Calculated properties

Task: estimate the r2SCAN on HSE06 geometries result for a Pt substitutional on Si in β-SiC (3C polytype, charge -1, spin 3/2, about Td symmetry, nucleus: Si with 4 C at 1.87 to 1.89 Å, 6.17 Å from the atom with the most spin, mean of 12 alike) (remark: the isotropic part lacks core polarization).
Answer: ²⁹Si Fermi contact term -0.85 MHz and ²⁹Si anisotropic HFCC A$_{aniso}$ (A∥ = A$_{iso}$ + 2A_aniso) -0.29 MHz

Task: estimate the PBEsol on HSE06 geometries result for Cl on Si's site in diamond cubic Si (Fd-3m) (charge 0, spin 1/2, about C1 symmetry, nucleus: Si with 4 Si at 2.35 to 2.36 Å, 6.82 Å from the atom with the most spin) (remark: may be spin-contaminated; rough, as it's sensitive to the k-mesh; the isotropic part lacks core polarization).
Answer: ²⁹Si Fermi contact term -10.1 MHz and ²⁹Si anisotropic HFCC A$_{aniso}$ (A∥ = A$_{iso}$ + 2A_aniso) -0.69 MHz

Task: estimate the DD-PBE0 on HSE06 geometries result for a Cd substitutional on Si in zinc blende Si$_{0.5}$Ge$_{0.5}$ (an ordered alloy, charge 0, spin 1, about C3v symmetry, nucleus: Si with 4 Ge at 2.37 to 2.41 Å, 4.79 Å from the atom with the most spin, mean of 3 alike) (remark: the ground state is unsure; probably depends on the cell's size; the isotropic part lacks core polarization).
Answer: ²⁹Si Fermi contact term -1.47 MHz and ²⁹Si anisotropic HFCC A$_{aniso}$ (A∥ = A$_{iso}$ + 2A_aniso) -1.01 MHz

Task: estimate the DD-PBE0 on HSE06 geometries result for a Zr substitutional on Si adjacent to a Ga substitutional on Si in α-quartz SiO$_2$ (charge 0, spin 1/2, about C1 symmetry, nucleus: Si with 4 O at 1.60 to 1.62 Å, 4.18 Å from the atom with the most spin) (remark: HSE06, which gave the structure, may spread the hole too far; the isotropic part lacks core polarization).
Answer: ²⁹Si Fermi contact term -0.43 MHz and ²⁹Si anisotropic HFCC A$_{aniso}$ (A∥ = A$_{iso}$ + 2A_aniso) -0.24 MHz